First-principles data

formula & symmetry & theory & result \\
\hline
V2NiPd8 & C2/m & r2SCAN meta-GGA & mean atomic volume 14.4 Å3/atom \\
MgTi2O2(PO4)2 & P21/c & r2SCAN meta-GGA & EFG tensor eigenvalue V_zz for Mg -0.92 ×10²¹ V/m²; Mg quadrupolar asymmetry parameter η_Q 0.28; unsigned quadrupole coupling constant (QCC) of Mg 4.43 MHz; highest zero-field quadrupole resonance frequency of the Mg nuclei 1.31 MHz; EFG tensor eigenvalue V_zz for Ti -5.16 ×10²¹ V/m²; Ti quadrupolar asymmetry parameter η_Q 0.52 \\
BaGeF4 & P4/nmm & r2SCAN+rVV10 & energy separation between the two highest valence bands 0.00 eV \\
PbHf(AsO4)2 & C2/m & r2SCAN meta-GGA & calculated spin-orbit-corrected direct band-gap energy 4.16 eV \\